| Formula | System | Theory | Mn-L bond length (L bound through O) [Å] | Mn-L bond length (L bound through N) [Å] | q(Mn) of the central atom, IAO [e] | Bader charge of the central Mn atom [e] |
|---|---|---|---|---|---|---|
| gaseous Mn(dmamp)2 | dmamp: 1-dimethylamino-2-methyl-2-propoxo | PBE0-D3(BJ) | 1.911 | 2.328 | 1.30 | 1.41 |